Calculated properties

[r²SCAN] Pd5AuIn2 [I4/mmm, #139], neutral gold monovacancy (V_Au), 32 atoms per supercell: mean outward shift of the defect site's first shell of neighbours = -0.050 Å, largest shift of a host atom = 0.095 Å
[PBEsol] Rh2Co8Pt [C2/m, #12]: density of states within about 0.4 eV of the Fermi level = 1.299 states/eV per atom, spin polarisation near the Fermi level = -35.37 %, largest spin moment on one atom = 1.751 μB
[PBEsol] YPtPdIn, thin film exposing the (110) face, approx. thickness 12 Å, Ga instead of the outermost In: work function = 3.54 eV
[SG4] ordered Cd0.375Zn0.625Se [Pmm2, #25], neutral antisite zinc on the cadmium sublattice (Zn_Cd) (site 2 of 3), relative to the pure elements, supercell of 32 atoms (remark: doubtful: it includes the strain energy of another functional's geometry): defect formation energy = -0.14 eV
[PBEsol] AlB2-type TaB2 (11-20) surface [P6/mmm, #191], 7.7-Å-thick slab: surface energy = 2.66 J/m2
[r²SCAN] Mg3BN3 [P4/mmm, #123], phosphorus atom occupying a boron lattice site (P_B), site fraction 1/8: lattice constant a = 3.088 Å, lattice constant c = 7.822 Å, mean distance from the doped site to its 2 nearest neighbours = 1.616 Å, change in volume per atom = -0.067 %
[PBEsol] VPt7Ge2 [I4/mmm, #139], titanium atom occupying a vanadium lattice site (Ti_V), site fraction 1/5: density of states within about 0.4 eV of the Fermi level = 0.566 states/eV per atom, spin polarisation near the Fermi level = 19.62 %, net spin moment of the cell = 4.407 μB, largest spin moment on one atom = 0.961 μB
[HSE06+D3] CdAlCl4 [P-1, #2]: volume = 29.3 Å³/atom
[HISS] Y2PtGa2, thin film exposing the (010) face, ~8 Å thick, indexed on the ordered crystal's axes, outermost Ga replaced by Pb: work function = 3.93 eV
[HSE06] LiVF6 (1 0 0) surface [C2/m, #12], 11.3-Å-thick slab: surface energy = 0.08 J/m2
[r²SCAN] TaCuZn2 (1 1 0) surface [P4mm, #99], 5.9-Å-thick slab: work function = 4.38 eV
[HSE06] Ca2B2SiO7 [P-421m]: calculated smallest direct gap = 7.823 eV
[v2-sregTM] ordered InP0.875As0.125 [Amm2, #38], neutral indium monovacancy (V_In) (site 2 of 6), 32 atoms per supercell (remark: doubtful: the moment doesn't fit the electron count, so bands are partly filled on this k-mesh): net spin moment of the cell = 0.666 μB, largest spin moment on one atom = 0.070 μB
[r²SCAN] Fe3PtPd2 [Cmmm, #65], neutral antisite palladium on the iron sublattice (Pd_Fe) (next to 4 Fe, 6 Pd and 2 Pt), relative to the pure elements, supercell of 36 atoms (remark: doubtful: it includes the strain energy of another functional's geometry): defect formation energy = 0.32 eV
[HSEsol] Ni2AuIn (10-10) surface [P6mm, #183], 10.2-Å-thick slab (remark: doubtful: it includes the strain energy of another functional's geometry): surface energy = 1.28 J/m2
[PBEsol] Sr4ZnIn, thin film exposing the (110) face, approx. thickness 8 Å, Cd instead of the outermost In: mean distance to the nearest neighbour = 3.319 Å, height between the outermost atoms = 5.647 Å, distance from a replaced site to the nearest atom of the rest of the film = 3.323 Å
[r²SCAN] double perovskite Cs2NaSbCl6 [Fm-3m, #225], neutral antimony monovacancy (V_Sb), 40 atoms per supercell: largest spin moment on one atom = 0.199 μB
[r²SCAN] Ni4CuAl5 [P4/mmm, #123]: volume = 11.9 Å³/atom
[r²SCAN] SrPtGe3 (1 0 0) surface [I4mm, #107], 4.5-Å-thick slab (remark: doubtful): density of states within about 0.2 eV of the Fermi level = 0.621 states/eV per atom
[r²SCAN] Ti2N2S [Cmc21], (010) surface, 5.9 Å film: ionization energy = 5.46 eV
[PBEsol] HfPd2Ag (1 1 0) surface [P4/mmm, #123], 4.8-Å-thick slab: work function = 4.35 eV
[HSE06] AlB3P4 [R3m, #160], nitrogen atom occupying a phosphorus lattice site (N_P) (site 3 of 4), site fraction 1/16: substitution energy = -2.32 eV
[r²SCAN] Nb4SiBi2 (1 0 0) surface [I4/mcm, #140], 10.5-Å-thick slab: density of states within about 0.2 eV of the Fermi level = 0.725 states/eV per atom
[HSEsol] ordered MgSe0.5Te0.5 (1 1 0) surface [P4/mmm, #123], 8.6-Å-thick slab (remark: doubtful: it includes the strain energy of another functional's geometry): surface energy = 0.31 J/m2